Calculated properties

Compound & Symmetry & Case & Method & Remark & Substitution energy [eV] \\
\hline
ZrPt3Se5Te3 & P3m1 & Br substituting for Se (site 5 of 5), 1 in 15 & LDA & doubtful: it includes the strain energy of another functional's geometry & -0.5 \\
FePSe & P21/c & Te substituting for P, 1 in 12 & PBEsol & - & 1.3 \\
CuAu-type IrNb & - & point defect Mo_Ir, 1 in every 16 substituted & HSE06 & doubtful: it includes the strain energy of another functional's geometry & 1.9 \\
Ti5Ba2O9 & P4/mmm & point defect Sr_Ba, 1 in every 4 substituted & HSE06 & doubtful: it includes the strain energy of another functional's geometry & -0.1 \\
In8TeS2Se5 & P3m1 & Cl substituting for S (site 1 of 2), 1 in 6 & PET-OMat-S+D3(BJ) (machine-learned potential) & - & 0.0 \\
MgTe & F-43m & point defect Cl_Te, 1 in every 16 substituted & r2SCAN+D4 & - & 0.9 \\
Cu3AsS4 & Pmn21 & W substituting for As, 1 in 4 & LDA & doubtful: it includes the strain energy of another functional's geometry & -0.9 \\
Al5Ag3 & P4mm & point defect Cd_Al (site 5 of 5), 1 in every 20 substituted & PBEsol & - & 0.2 \\
D019 Ir3Mo & - & point defect Cu_Ir, 1 in every 18 substituted & r2SCAN+rVV10 & doubtful: it includes the strain energy of another functional's geometry & 1.1 \\
InHfMg2 & P4/mmm & point defect Cd_In, 1 in every 8 substituted & N12 & - & 0.5 \\
2H-WSe2 & P63/mmc & point defect C_Se, 1 in every 16 substituted & r2SCAN+D3(BJ) & - & 3.1 \\
Hf3Te2 & I4/mmm & point defect Fe_Hf (13-fold site), 1 in every 15 substituted & r2SCAN+rVV10 & doubtful & 1.8 \\
Sn2ZrSc3N2 & P3m1 & point defect Ti_Zr, 1 in every 4 substituted & HSE06 & - & 0.5 \\
ZnCa2NAs & P4/mmm & point defect Sn_As, 1 in every 6 substituted & PET-OMat-S (machine-learned potential) & - & 1.3 \\
GaHf5Sb3 & P63/mcm & point defect Ge_Ga, 1 in every 4 substituted & r²SCAN & - & -0.2 \\
SnHf2Se6 & - & point defect Pb_Sn in a sheet, 1 in every 4 substituted & PBEsol & - & 0.9 \\
CaIrO3-type MgSiO3 & - & point defect Ta_Mg, 1 in every 12 substituted & r²SCAN & - & 6.7 \\
Rh3WMg2 & P4/mmm & point defect Zn_Mg, 1 in every 8 substituted & r2SCAN+SOC & - & 0.0 \\
FeMnSi4 & P4/mmm & point defect Pb_Si (next to 4 Mn and 1 Si), 1 in every 36 substituted & MS0 & doubtful: it includes the strain energy of another functional's geometry & 2.8 \\
ε-InSe & - & point defect Pd_Se (site 1 of 2), 1 in every 16 substituted & PBEsol & doubtful: it includes the strain energy of another functional's geometry & 1.5 \\
Al3NiCoRu & P3m1 & point defect Pb_Al (next to 6 Al, 3 Co, 2 Ni and 3 Ru), 1 in every 18 substituted & PBEsol & doubtful: two programs disagree under PBEsol & 3.6 \\
NiKCs2F6 & Fm-3m & point defect Rb_Cs, 1 in every 8 substituted & r2SCAN+rVV10 & - & 1.3 \\
Ir3In7 & Im-3m & Ru substituting for Ir, 1 in 12 & LDA & doubtful: it includes the strain energy of another functional's geometry & 0.7 \\
GaPd8Te2 & P-1 & point defect In_Pd (next to 8 Pd and 3 Te), 1 in every 24 substituted & r²SCAN & - & -0.1 \\
ilmenite CdSnO3 & R-3 & Br substituting for O, 1 in 24 & HSE06 & doubtful: it includes the strain energy of another functional's geometry & 3.8 \\
calcium titanate-type Al2MgO4 & - & point defect Au_Mg, 1 in every 10 substituted & SevenNet-0 (machine-learned potential) & doubtful & 7.1 \\
Hg2SiS4 & I-4 & Bi substituting for Hg (site 2 of 2), 1 in 10 & PBEsol & - & 1.4 \\
Al4NPAs2 & Pmm2 & S substituting for N, 1 in 4 & HSE06 & doubtful: it includes the strain energy of another functional's geometry & -0.6 \\
mullite-type Al4Bi2O9 & - & point defect Zn_Al (6-fold site), 1 in every 8 substituted & PBEsol & - & 6.0 \\
AlPd2Pt & I4/mcm & point defect Ag_Pt, 1 in every 8 substituted & r²SCAN & - & 0.6 \\
CsH2I & Pmmn & point defect Cl_I, 1 in every 8 substituted & rSCAN & doubtful: it includes the strain energy of another functional's geometry & -0.6 \\
Ti2Rh6B & Fm-3m & Zr substituting for Ti, 1 in 8 & HSE06 & - & -0.7 \\